Task: estimate the r2SCAN result for β-TiFeH in Pmma.
Answer: imaginary part of the interband dielectric function at 0.5 eV 28, imaginary part of the interband dielectric function at 0.75 eV 39, imaginary part of the interband dielectric function at 1 eV 35, imaginary part of the interband dielectric function at 1.25 eV 23, imaginary part of the interband dielectric function at 1.5 eV 18 and imaginary part of the interband dielectric function at 2 eV 16